First-principles data

| Compound | Symmetry | System | Method | Remark | Result |
|---|---|---|---|---|---|
| CdAs2 | I4122 | Ir substituting for Cd, 1 in 8 | GGA-PBEsol | - | substitutional energy 1.91 eV |
| K3Ni2F7 | I4/mmm | Ba substituting for K (9-fold site), 1 in 6 | r²SCAN | not the ground state | a 4.078 Å; unit-cell edge length c 20.99 Å; average bond length at the dopant site (9 nearest neighbors) 2.757 Å; change in average atomic volume 3.415 % |
| Sr$_{2}$Pt$_{2}$InSn$_{3}$ (010) | Cm | 6.6 Å thin film | HSE | doubtful: it includes the strain energy of another functional's geometry | surface energy 0.91 J m-2 |
| Ti$_{2}$NiAl$_{3}$ | - | (10$\bar{1}$0)-oriented slab, roughly 9 angstroms thick, using the ordered phase's crystallographic axes, outermost aluminum atoms replaced by silicon | GGA-PBEsol | - | work function Φ 4.06 eV |
| Ti$_{3}$MoSi$_{4}$ (010) | Cmc2$_{1}$ | 9.9 Å thin film | r2SCAN+SOC | - | work function Φ 4.23 eV |
| BiSbSeTe2 | R3m | sheet, 2 layers | HSE | - | calculated E$_{g}$ 1.00 eV |
| LaY$_{2}$In$_{6}$ (10$\bar{1}$0) | P6/mmm | 7.4 Å thin film | LDA | - | work function Φ 4.37 eV |
| CuGe2As3 | Cc | Al substituting for Ge (site 1 of 2), 1 in 12 | r²SCAN | - | substitutional energy -0.96 eV |
| Mg$_{3}$SSe$_{2}$ (100) | Immm | 3.8 Å thin film | HSE | - | surface energy 0.56 J m-2 |
| ZrTi$_{4}$ | C2/m | tungsten dopant on a titanium site, site fraction 1/24 | HSE12 | doubtful: this method may have relaxed the cell to another structure than the given one | density of states within about 0.4 eV of the Fermi energy 0.746 states/eV per atom |
| Bi$_{5}$SbS$_{3}$Te$_{6}$ | - | isolated sheet | HSE03 | doubtful | ionization energy 5.46 eV |
| NbW3Rh4Ni8 | I4/mmm | - | GGA-PBEsol | - | longitudinal wave velocity of the polycrystalline aggregate 5.642 km/s; polycrystalline transverse sound velocity 2.786 km/s; Debye temperature from elastic wave velocities 401.1 K |
| TaNiAl$_{2}$ (110) | P4/mmm | 6.0 Å thin film | LDA | - | work function Φ 4.67 eV |
| Mn3Fe4 | R3 | Ru substituting for Fe (site 2 of 2), 1 in 20 | rMS-RPBEl | - | density of states within about 0.4 eV of the Fermi energy 1.166 states/eV per atom; degree of spin polarisation around E$_{F}$ -29.24 %; total spin moment per cell 103 μB; largest local spin magnetic moment μ$_{spin}$ 3.505 μB |
| Pb6SnSe2Te5 | I4mm | As substituting for Te (site 1 of 5), 4% As | GGA-PBEsol | - | calculated HOMO-LUMO gap 0.000 eV |
| Ta$_{4}$Ir$_{5}$ | I4/mmm | - | rVV10 | - | density of states within about 0.4 eV of the Fermi energy 0.652 states/eV per atom |
| Ta$_{4}$WMo (110) | P4/mmm | 6.8 Å thin film | r²SCAN | - | avg. NN distance r$_{NN}$ 2.725 Å; film thickness measured between the outermost atomic centers 4.486 Å; minimum distance between any two atoms 2.705 Å |
| SrBiAs | Cmcm | neutral arsenic antisite on the bismuth site, 30-atom host supercell, chemical potentials taken from the elemental phases | vdW-DF3-opt1 | doubtful: it includes the strain energy of another functional's geometry | defect formation energy 0.10 eV |
| SnZnSSe | - | bromine dopant on a selenium site in a sheet, 25% Br-doped | LDA | doubtful | work function Φ 5.05 eV |
| PtSi$_{2}$ | Pnnm | tin dopant on a platinum site, site fraction 1/8 | GGA-PBEsol | - | substitutional energy 2.63 eV |
| gamma-WO$_{3}$ | - | lead dopant on a tungsten site (site 2 of 2), site fraction 1/8 | r²SCAN | doubtful | total spin moment per cell 2 μB |
| SrPdNiAl$_{5}$ (010) | Imm2 | 10.8 Å thin film | r²SCAN | - | avg. NN distance r$_{NN}$ 2.520 Å; film thickness measured between the outermost atomic centers 9.789 Å; minimum distance between any two atoms 2.257 Å |
| Pd$_{5}$Pt$_{3}$Si | Imm2 | - | r²SCAN | doubtful: the cell and its end members may not have kept one structure | ΔH$_{mix}$ relative to Pd$_{8}$Si (I4/mmm) and Pt$_{8}$Si (I4/mmm) -11.88 meV atom⁻¹ |
| LaCu$_{4}$Si$_{2}$ | P2/m | - | r²SCAN | - | a 4.144 Å; b 4.152 Å; unit-cell edge length c 6.633 Å; theoretical density 6.881 g/cm^3; avg. NN distance r$_{NN}$ 2.492 Å; mean bond length at the Cu site for 2-fold coordination 2.379 Å |
| TiZrSeTe$_{3}$ | P1 | - | HSE06+D3(BJ) | - | calculated E$_{g}$ 0.00 eV |
| Mn$_{3}$Co$_{2}$ (001) | C2/c | 11.7 Å thin film | optPBE-vdW | doubtful: it includes the strain energy of another functional's geometry | surface energy 3.14 J m-2 |
| Mg2SeTe | R-3m | (11-20) surface, 8.0 Å film | GGA-PBEsol | - | surface energy 0.59 J m-2 |
| Hf$_{3}$ZrPd$_{4}$Ge$_{4}$ | Cm | - | r²SCAN | - | mean bond length at the Zr site for 14-fold coordination 3.044 Å; mean bond length at the Hf site for 14-fold coordination 3.036 Å |
| In$_{3}$AlGa$_{2}$P$_{6}$ | Cm | - | HLE16 | - | CBM effective mass 0.14 m0 |
| ZrRu$_{2}$Si$_{2}$ | I4/mmm | neutral silicon vacancy, 25-atom host supercell, chemical potentials taken from the elemental phases | GGA-PBEsol | - | defect formation energy 3.35 eV |
| Mn$_{4}$ZnGaC$_{2}$ (11$\bar{2}$0) | P$\bar{6}$m2 | 7.1 Å thin film | HSE | - | magnetization M 1.44 Bohr magnetons per atom |
| Ag$_{7}$Al$_{3}$ | P1 | neutral aluminum vacancy (site 1 of 3), 30-atom supercell | GGA-PBEsol | - | density of states within about 0.4 eV of the Fermi energy 0.291 states/eV per atom |